First-principles data

1. rhombohedral Cu-In-Sn compound CuInSn [R3m]: SevenNet-0 (machine-learned potential) lowest optical-branch frequency at the BZ center (negative for an imaginary mode) 57.04 1/cm
2. hexagonal ordered InTe0.5Se0.5 [P-6m2]: r2SCAN+D3(BJ) lowest optical-branch frequency at the BZ center (negative for an imaginary mode) 17.04 1/cm
3. orthorhombic Zn3HgSe3Te [Imm2]: PET-OMAD-S (machine-learned potential) lowest optical-branch frequency at the BZ center (negative for an imaginary mode) 26.17 1/cm
4. orthorhombic lanthanum tantalum sulfide (La3TaS7) [Cmcm]: SevenNet-l3i5 (machine-learned potential) lowest optical-branch frequency at the BZ center (negative for an imaginary mode) -40.42 1/cm
5. monoclinic C6H6N2OS2 [P2_1]: r2SCAN+D3(BJ) lowest optical-branch frequency at the BZ center (negative for an imaginary mode) 51.90 1/cm
6. tetragonal ordered In0.8Ga0.2Sb [I-4]: PET-OMat-S (machine-learned potential) lowest optical-branch frequency at the BZ center (negative for an imaginary mode) 45.19 1/cm
7. UCoGa5 [P4/mmm], +2% uniaxial strain along [001]: r2SCAN lowest optical-branch frequency at the BZ center (negative for an imaginary mode) 104.3 1/cm
8. tetragonal Fe-Cu-Al compound FeCu2Al4 [I4/mmm]: MACE-MPA-0 (machine-learned potential) lowest optical-branch frequency at the BZ center (negative for an imaginary mode) 102.5 1/cm